According to rev-vdW-DF2, the band of the Ta-Cl stretch of Cl bonded to Mo and Ta (mixed with the symmetric Mo-Cl stretch of Cl bonded to three Mo; one mode per cell) at the reacting site after the step TaCl5 → TaCl4* + Cl* on Mo(110) (clean) (1.1 nm² cell) (remark: not checked against measurements; the product may have lower forms) has an integrated IR absorption intensity per cell, polarised along the surface normal of 0.5 km/mol.
According to DFT (PBEsol), the band of the Al-F stretch of F bonded to Al (one mode per cell) at the reacting site after the step MoF6 → MoF5* + F* on clean α-Al2O3(0001) surface (1.4 nm² cell) (remark: not checked against measurements; the product may have lower forms) has an integrated IR absorption intensity per cell, polarised along the surface normal of 83 km/mol.
According to DFT (PBEsol), the band of the antisymmetric deformation of CH3 bonded to N (mixed with the umbrella of CH3 bonded to N; the highest in wavenumber of 3 such; one mode per cell) at the reacting site after the step SiMe3(NMe2) → SiMe3* + NMe2* on p(2×2)-O on Ru(0001) at a quarter monolayer in hcp hollows (1.0 nm² cell) (remark: not checked against measurements; the product may have lower forms) has an integrated IR absorption intensity per cell, polarised along the surface normal of 0.1 km/mol.
According to DFT (PBEsol), the band of the rock of CH3 bonded to Si (mixed with the antisymmetric Si-C stretch of CH3 bonded to Si; the 2nd highest in wavenumber of 3 such; 2 modes per cell) at the reacting site before the step O-SiMe3* + AlMe3 → O-AlMe2* + SiMe4 (earlier: SiMe3(NMe2) binds at O-H and loses NMe2 as HNMe2) on hydroxylated α-cristobalite SiO2(101) (single silanols, 4.9 OH/nm²) (1.6 nm² cell) (remark: not checked against measurements) has an integrated IR absorption intensity per cell, polarised along the surface normal of 0.2 km/mol.
At the rev-vdW-DF2 level, the band of the rock of SiH3 bonded to C (mixed with the bend of SiH bonded to C and two Si; the higher in wavenumber of 2 such; one mode per cell) at the reacting site after the step SiH4(g) → SiH3* + H* (at the two atoms of one dimer (bare Si and bare C)) on Si(001)-2×1 surface without adsorbates (2.4 nm² cell) (remark: not checked against measurements; another conformer than in r2SCAN+rVV10; the product may have lower forms) shows an integrated IR absorption intensity per cell, polarised along the surface normal of 2.0 km/mol.
At the DFT (PBEsol) level, the band of the bend of OH bonded to Ga (the lower in wavenumber of 2 such; one mode per cell) at the reacting site before the step O-H* + O-ZnEt* → (O)2Zn* + C2H6 (earlier: ZnEt2 binds at O-H and loses Et as C2H6) on a-InGaZnO4 surface at a coverage of 6.9 OH/nm² (1.2 nm² cell) (remark: not checked against measurements; one small patch, and a learned potential made the glass; rough, from few k-points) shows an IR band intensity per simulation cell (sum over both field directions parallel to the surface) of 77 km/mol.
At the rev-vdW-DF2 level, the band of the S-H stretch of hydrogen-bonded SH2 bonded to Zn (the lower in wavenumber of 2 such; one mode per cell) at the reacting site after the step S-H* + MoO2Cl2 → S-MoO2Cl* + HCl on zinc-blende ZnS(110) with 1 ML of H2S (one per surface Zn), one-third dissociated into SH and H (1.2 nm² cell) (remark: not checked against measurements; the product may have lower forms) shows an integrated IR absorption intensity per cell, polarised along the surface normal of 22 km/mol.
At the DFT (PBEsol) level, the band of the Si-N stretch of NH2 bonded to Si (mixed with the motion of the slab's own bonds; 7 modes per cell) at the reacting site before the step N-H* + MoCl5 → N-MoCl4* + HCl on β-Si3N4(0001) covered with NH2 (6.0 nm⁻²) and NH (6.0 nm⁻²) (1.5 nm² cell) (remark: not checked against measurements) shows an integrated IR absorption intensity per cell, polarised along the surface normal of 75 km/mol.
According to rev-vdW-DF2, the band of the bend of GeH bonded to three Ge (4 modes per cell) beside the reacting site before the step Si2H6(g) → Si2H5* + H* (at two bonded surface atoms (bare Ge and bare Ge)) on otherwise H-covered Ge(110) (1.4 nm² cell) (remark: not checked against measurements) has an integrated IR absorption intensity per cell, polarised along the surface normal of 2.6 km/mol.
At the DFT (PBEsol) level, the band of the rock of CH3 bonded to Si (mixed with the antisymmetric Si-C stretch of CH3 bonded to Si; Si-C stretch of CH3 bonded to Si; the 3rd highest in wavenumber of 3 such; 2 modes per cell) at the reacting site after the step O-H* + SiMe3(NMe2) → O-SiMe3* + HNMe2 on OH-terminated 4H-SiC(0001) (one OH per surface Si atom) (1.0 nm² cell) (remark: not checked against measurements; an idealized termination; the product may have lower forms) shows an integrated IR absorption intensity per cell, polarised along the surface normal of 0.3 km/mol.
According to DFT (PBEsol), the band of the O-H stretch of OH bonded to Hf and two Zr (one mode per cell) at the reacting site after the step O-H* + O-HfCl3* → (O)2HfCl2* + HCl (earlier: HfCl4 binds at O-H and loses Cl as HCl) on OH-terminated monoclinic ZrO2(-111) (4.5 bridging OH nm⁻²) (1.3 nm² cell) (remark: not checked against measurements; the product may have lower forms; rough, from few k-points) has an IR band intensity per simulation cell (sum over both field directions parallel to the surface) of 18 km/mol.
According to r2SCAN+rVV10, the band of the bend of CH bonded to two C and W (mixed with the C-C stretch of CH bonded to two C and W; bend of CH bonded to two C and two W; the 3rd highest in wavenumber of 7 such; one mode per cell) at the reacting site after the step aniline → NHPh* + H* (aniline dissociates at a bond to H) on W(110) (clean) (1.1 nm² cell) (remark: not checked against measurements; the product may have lower forms) has an integrated IR absorption intensity per cell, polarised along the surface normal of 0.1 km/mol.
At the rev-vdW-DF2 level, the band of the umbrella of CH3 bonded to Si (3 modes per cell) at the reacting site after the step SiMe3(NMe2) → SiMe3* + NMe2* on bare (0001) surface of hexagonal La2O3 (1.2 nm² cell) (remark: not checked against measurements; the product may have lower forms) shows an integrated IR absorption intensity per cell, polarised along the surface normal of 12 km/mol.
According to rev-vdW-DF2, the band of the Hf-O stretch of OH bonded to two Hf (mixed with the bend of OH bonded to two Hf; one mode per cell) at the reacting site after the step O-H* + O-Hf(OH)3* → (O)2Hf(OH)2* + H2O (earlier: HfCl4 binds at O-H and loses Cl as HCl, then H2O replaces the grafted group's Cl with OH, releasing HCl (three times)) on hydroxylated (-111) surface of monoclinic HfO2 with 2.3 terminal OH/nm² and 2.3 bridging OH/nm² (1.3 nm² cell) (remark: not checked against measurements; the product may have lower forms) has an integrated IR absorption intensity per cell, polarised along the surface normal of 30 km/mol.